First-principles data

| Compound | System | Method | Remark | Isotropic Mo-95 hyperfine coupling of the atom with the most spin (charge state 0) [MHz] |
|---|---|---|---|---|
| an S vacancy with added H near the interface of amorphous SiO2 on monolayer MoS2 | 1.5 Å into the monolayer MoS2 from interface 1 | HSE06+D3(BJ) | one site in one model; this method missed its lab check | 47.7 |